crystal; system; theory; remark; result
amorphous In-Ga-Zn oxide (In:Ga:Zn = 4:1:1); "H atom (neighbours In at 2.02 Å (which has 5 O), In at 2.14 Å (5 O), In at 2.30 Å (5 O); nearest O at 2.47 and 2.59 Å) at an O vacancy holding one H (charge +1; as H on metal; the missing O was bonded to 3 In and 1 Ga; nearest metals In at 2.2 Å, In at 2.2 Å, In at 2.3 Å, Ga at 2.4 Å and In at 3.1 Å)"; HSE06 on r2SCAN geometries; "such values missed their lab check, which had only other elements; a learned potential made the glass"; "quadrupole coupling C_Q of ²H 0.025 MHz; field-gradient asymmetry η 0.51"
the gas-phase dissociative ionization e⁻ + Mo(NtBu)2Br2 → Mo(NtBu)2Br⁺ + Br + 2 e⁻; -; r2SCAN-D4//ωB97X-D3(BJ); not checked against measurements; thermochemical threshold energy at 0 K 10.85 eV